DFT results

| crystal | symmetry | case | theory | remark | result |
|---|---|---|---|---|---|
| Ag2MgGeTe4 | I-42m | on the lattice of K2MgGeTe4 | r2SCAN | - | softest optical mode frequency at q = 0 (negative if unstable) -72.16 cm^-1 |
| monoclinic Zn3CdSe2STe | Cm | - | LDA | - | formation enthalpy -0.60 eV per atom |
| hexagonal ZnMgSi | P-62m | - | PBEsol | - | formation enthalpy 0.00 eV per atom |
| tetragonal SnScY | P4/nmm | - | r2SCAN | - | formation enthalpy -0.78 eV per atom |
| Y3ScP4 | Pm-3m | - | r2SCAN | - | bulk modulus 92 GPa |
| trigonal Mo4W3Nb2 | P-3m1 | +1% biaxial strain in the (0001) plane | PET-MAD-S 1.6 (machine-learned potential) | - | strain energy 3.329 meV/atom; mean in-plane stress (negative in compression) 3.281 GPa |
| orthorhombic TaP | Pnma | - | PET-MAD-S 1.6 (machine-learned potential) | - | cell volume per atom 15.9 A^3/atom |
| tetragonal In2PBi | I-42d | on the lattice of In2AsBi | PET-OMAD-S (machine-learned potential) | without LO-TO splitting | maximum zone-center phonon frequency (no LO-TO splitting) 274 cm^-1 |